First-principles data

Calculations on BaLa2GeS2 (space group P-3m1) with r2SCAN+rVV10 yield a density of 5.16 g/cc, a cohesion energy of 5.43 eV per atom and an electronic DOS g(EF) of 0.173 per eV per atom.

Calculations on AlKSe2 (space group I4/mcm) with r2SCAN meta-GGA yield a density of 3.55 g/cc, a decomposition energy ΔEd (compound minus competing phases) of 31 meV atom⁻¹ and a cohesion energy of 3.70 eV per atom.

With r2SCAN meta-GGA, we obtain for GaGd (space group Cmcm) a density of 7.72 g/cc, a decomposition energy ΔEd (compound minus competing phases) of -36 meV atom⁻¹, a cohesion energy of 4.13 eV per atom and an electronic DOS g(EF) of 0.65 per eV per atom.

With r2SCAN+rVV10, we obtain for W3Te2Se4 (space group Cmcm) a density of 9.21 g/cc, a decomposition energy ΔEd (compound minus competing phases) of 21 meV atom⁻¹ and a cohesion energy of 4.98 eV per atom.

With r2SCAN meta-GGA, we obtain for Hf11Sc3C13 (space group R-3m) a density of 10.63 g/cc, a decomposition energy ΔEd (compound minus competing phases) of 40 meV atom⁻¹, a cohesion energy of 7.67 eV per atom and an electronic DOS g(EF) of 0.18 per eV per atom.

With r2SCAN+rVV10, we obtain for GaLiGeSe4 (space group I-4) a density of 4.45 g/cc and a cohesion energy of 3.51 eV per atom.

Calculations on AgSbTe2 (space group R3m) with r2SCAN+rVV10 yield a density of 6.40 g/cc, a decomposition energy ΔEd (compound minus competing phases) of 66 meV atom⁻¹ and a cohesion energy of 2.79 eV per atom. When AgSbTe2 (Fm-3m) is measured, the density is 7.12 g/cm³ (X-ray density).

With r2SCAN meta-GGA, we obtain for Co2WTiGe2 (space group I-42d) a density of 9.43 g/cc, a decomposition energy ΔEd (compound minus competing phases) of -52 meV atom⁻¹ and a cohesion energy of 5.36 eV per atom.

Calculations on CaBa4O4 (space group I4/m) with r2SCAN meta-GGA yield a density of 5.31 g/cc, a decomposition energy ΔEd (compound minus competing phases) of 159 meV atom⁻¹, a cohesion energy of 4.80 eV per atom and an electronic DOS g(EF) of 0.34 per eV per atom.

Calculations on SnNi2Nd2 (space group Immm) with DFT (PBEsol) yield a density of 8.43 g/cc, a decomposition energy ΔEd (compound minus competing phases) of 1 meV atom⁻¹ and an electronic DOS g(EF) of 0.81 per eV per atom.

Calculations on SiBAsO6 (space group C2) with r2SCAN+rVV10 yield a density of 3.24 g/cc, a decomposition energy ΔEd (compound minus competing phases) of 33 meV atom⁻¹ and a cohesion energy of 5.66 eV per atom.

With r2SCAN meta-GGA, we obtain for Zr5AgHg2 (space group P42/mcm) a density of 9.49 g/cc, a decomposition energy ΔEd (compound minus competing phases) of 45 meV atom⁻¹, a cohesion energy of 4.18 eV per atom and an electronic DOS g(EF) of 0.79 per eV per atom.

Calculations on Ba2HgO3 (space group Immm) with r2SCAN meta-GGA yield a density of 7.51 g/cc, a decomposition energy ΔEd (compound minus competing phases) of 110 meV atom⁻¹ and a cohesion energy of 4.17 eV per atom.

Calculations on palmierite-type V2Ba3O8 with r2SCAN+U yield a density of 5.16 g/cc and a decomposition energy ΔEd (compound minus competing phases) of -140 meV atom⁻¹. Experiment gives it a density of 5.14 g/cm³ (hexagonal, 298 K).

Calculations on Ta7Hf9N24 (space group P-1) with r2SCAN meta-GGA yield a density of 10.91 g/cc, a decomposition energy ΔEd (compound minus competing phases) of 5 meV atom⁻¹, a cohesion energy of 7.27 eV per atom and an electronic DOS g(EF) of 0.24 per eV per atom.

Calculations on TlLa3 (space group Pm-3n) with DFT-LDA yield a density of 8.47 g/cc, a decomposition energy ΔEd (compound minus competing phases) of 92 meV atom⁻¹ and an electronic DOS g(EF) of 1.92 per eV per atom.

Calculations on YMn2Ge2 (space group I4/mmm) with r2SCAN meta-GGA yield a density of 6.31 g/cc and a cohesion energy of 4.26 eV per atom. As measured, YMn2Ge2 (I4/mmm) has a density of 6.63 g/cm³ (ThCr2Si2 type, powder, 293 K, from lattice constants, neutron diffraction).

Calculations on TaGe2 (space group Pnma) with r2SCAN meta-GGA yield a density of 10.72 g/cc, a decomposition energy ΔEd (compound minus competing phases) of 74 meV atom⁻¹, a cohesion energy of 5.39 eV per atom and an electronic DOS g(EF) of 0.40 per eV per atom. In the lab, TaGe2 (CrSi2 type, P6222) shows a density of 11.392 g/cm³ (X-ray density).

With r2SCAN meta-GGA, we obtain for Ba2C20F3 (space group Pmmm) a density of 2.91 g/cc, a decomposition energy ΔEd (compound minus competing phases) of 51 meV atom⁻¹, a cohesion energy of 7.08 eV per atom and an electronic DOS g(EF) of 0.08 per eV per atom.

Calculations on LiB2PN4 (space group I-42m) with r2SCAN meta-GGA yield a density of 3.36 g/cc, a decomposition energy ΔEd (compound minus competing phases) of 325 meV atom⁻¹ and a cohesion energy of 5.41 eV per atom.

Calculations on Al4CoSr (space group P6/mmm) with r2SCAN meta-GGA yield a density of 3.66 g/cc, a decomposition energy ΔEd (compound minus competing phases) of 78 meV atom⁻¹, a cohesion energy of 3.79 eV per atom and an electronic DOS g(EF) of 0.26 per eV per atom.

With r2SCAN+rVV10, we obtain for ordered Ba0.625Ca0.375Te (space group R-3m) a density of 4.88 g/cc, a decomposition energy ΔEd (compound minus competing phases) of 37 meV atom⁻¹ and a cohesion energy of 4.37 eV per atom.

Calculations on LiIrIn2 (space group Fm-3m) with r2SCAN+rVV10 yield a density of 10.60 g/cc, a decomposition energy ΔEd (compound minus competing phases) of -25 meV atom⁻¹, a cohesion energy of 4.02 eV per atom and an electronic DOS g(EF) of 0.35 per eV per atom.

With r2SCAN meta-GGA, we obtain for Hf2InNS2 (space group R-3m) a density of 8.02 g/cc, a decomposition energy ΔEd (compound minus competing phases) of 88 meV atom⁻¹, a cohesion energy of 5.78 eV per atom and an electronic DOS g(EF) of 0.26 per eV per atom.